Calculated properties

tetragonal Mo4GaGe (molybdenum gallium germanide) (P4/mmm) by optB88-vdW (remark: doubtful: it includes the strain energy of another functional's geometry) => formation energy 0.04 eV/atom